Calculated properties

compound; symmetry; case; method; remark; effective mass of electrons [mₑ]; experiment
ZrAl2O5; Cmcm; -; SCAN+rVV10; -; 1.49; -
Ruddlesden-Popper strontium orthotitanate; -; (001) in-plane biaxial strain of +0.5%; GGA-PBEsol; doubtful; 0.60; -
zinc telluride; P6422; at 8 GPa; TASK; -; 0.24; ZnTe (F-43m) at ambient pressure: electron mass 0.12 m_e (weighted average over directions)
Al3GaP2Sb2; Amm2; -1% uniaxial deformation along [001]; HSE; -; 0.20; -